DFT results

With optB86b-vdW, we obtain for a Mg3Ga(111) slab [Pm-3m, #221] (12.4 Å thick layer) a work function of 3.86 eV.
Calculations on a S atom occupying a P lattice site (SP) (site 6 of 6) in InGa2AlP4 [Amm2, #38] (1 of 16 replaced) with DFT-r2SCAN yield a theoretical widest gap near the Fermi level of 1.273 eV and a theoretical gap between filled and empty levels of 0.000 eV.
Calculations on a neutral Te-on-Ti antisite defect (TeTi) in Ti4SnTe8 [I-4m2, #119] (26-site supercell) with DFT-r2SCAN yield a density of states within about 0.4 eV of the Fermi level of 0.519 states/eV per atom, a spin polarisation near the Fermi level of 25.80 %, a net spin moment of the cell of 2.967 μB and a largest spin moment on one atom of 1.012 μB.
Calculations on a neutral O interstitial (O_i) in La3Zn2Sn2 [Immm, #71] (relative to the pure elements, supercell of 35 atoms) with SevenNet-0 (machine-learned potential) yield a formation energy of -5.07 eV.
Calculations on a Lu atom occupying a Ti lattice site (LuTi) (6-fold site) in Ti3C2Si MAX phase (1 of 24 replaced) with HISS yield a density of states within about 0.4 eV of the Fermi level of 0.245 states/eV per atom.
Calculations on IrAgAuZn6 [Cm, #8] with DFT-r2SCAN yield a formation energy of -0.19 eV/atom.
Calculations on a paramontroseite VO2(100) slab (13.9 Å thick layer) with DFT-r2SCAN yield a density of states within about 0.2 eV of the Fermi level of 0.268 states/eV per atom, a spin polarisation near the Fermi level of 100 % and a largest spin moment on one atom of 1.012 μB.
With DFT-HSE06, we obtain for In4SbSe3 [I4/mmm, #139] a theoretical band gap of 0.00 eV.
Calculations on BaCu2Sb2Se6 [P-1] with DFT-r2SCAN yield a formation energy of -0.55 eV/atom.
Calculations on a BaMnP2Se8(10-10) slab [P-3, #147] (5.3 Å thick layer) with DFT-PBEsol (remark: doubtful) yield a net magnetic moment of 0.33 μB/atom.
With DFT-r2SCAN, we obtain for a Si atom occupying a Ni lattice site (SiNi) in L12 Ni3Ge (1 of 24 replaced) a lattice constant a of 3.540 Å, a mean distance from the doped site to its 12 nearest neighbours of 2.493 Å and a change in volume per atom of 0.638 %.
Calculations on U4SbPN4 [Cmmm, #65] with DFT-PBEsol yield a net magnetic moment of 0.60 μB/atom.
With r2SCAN+rVV10, we obtain for the (11-20) surface of MgPb2S2Se [P-3m1] (8.1 Å film) an electron affinity of 3.18 eV.
Calculations on a Ba2SiO4(010) slab [P21/m, #11] (11.4 Å thick layer) with r2SCAN+D4 yield a theoretical smallest direct gap of 4.181 eV.
With DFT-HSE06, we obtain for an InBiTe2(11-20) slab [R-3m, #166] (9.0 Å thick layer) an electron affinity of 3.76 eV.
With MACE-MPA-0 (machine-learned potential), we obtain for SnSiGe2Se8 [C2] a transverse speed of sound in a polycrystal of 1.550 km/s and an elastic Debye temperature of 165.6 K.